Computed values

At the DFT (r2SCAN) level, Mg$_{4}$ZnSe$_{5}$ (space group No. 160) shows a calculated band gap E$_{g}$ of 2.54 eV. According to HSEsol, HfSe$_{2}$S (space group No. 11) has a magnetic moment per atom of 0.00 μB per atom. According to r2SCAN, against HSE06's band edges, Fe at the Si position in NiSi$_{64}$ (space group No. 166) has an E$_{A}$ − E$_{V}$ of 0.82 eV and a depth of the deepest CTL from the closest band edge of 0.08 eV. At the r2SCAN+rVV10 level, MnGe$_{2}$Se$_{4}$ (space group No. 12) shows a volumetric mass density of 4.76 g/cm3, an energy above the convex hull of competing phases of 41 meV/atom and an atomization energy per atom of 3.62 eV/atom. According to DFT (r2SCAN), a (111)-oriented surface of Gd$_{3}$AlN (space group No. 221) has a vacuum work function of 3.82 eV. According to DFT (r2SCAN), Hf2TlN (10-10) (space group P63/mmc) has a surface energy γ of 1.45 J/m^2. According to r2SCAN+rVV10, the (11-21) surface of BaAg3Zn2 (space group P6/mmm) has a surface energy γ of 0.90 J/m^2. According to r2SCAN, against HSE06's band edges, Ga at the Ge position in Ag$_{6}$GeO$_{4}$(SO$_{4}$) (space group No. 141) has a depth of the deepest CTL from the closest band edge of 0.21 eV, an E$_{A}$ − E$_{V}$ of 0.21 eV, a classical capture barrier height in the configuration coordinate diagram of 0.17 eV and a peak position of the acceptor luminescence band of 0.37 eV. According to DFT (r2SCAN), Rb$_{2}$Pd(IO$_{3}$)$_{6}$ (space group No. 148) has a volumetric mass density of 5.09 g/cm3, an energy above the convex hull of competing phases of -37 meV/atom and an atomization energy per atom of 2.95 eV/atom. According to r2SCAN+rVV10, LuMoO4 (space group C2/c) has a cell volume per atom of 11.6 A^3/atom. At the DFT (r2SCAN) level, Zr$_{2}$InN MAX phase shows a K$_{0}$ of 143 GPa. At the r2SCAN+rVV10 level, BaCaTe4 (space group P4/nbm) shows an elongation of the equilibrium crystal habit of 1, a flatness of the Wulff construction of 1.09, a proportion of the equilibrium particle surface occupied by the dominant facet type of 34 %, a mean surface energy of the equilibrium morphology of 0.54 J/m^2, an energy of formation of a 5 nm nanocrystal of -1.186 eV/atom and an ECS sphericity of 0.955.